- trigonal BaGaBi [P3m1, no. 156]: GGA-PBEsol (remark: doubtful: the gap is so narrow that the bands may be inverted) me* 0.31 m_0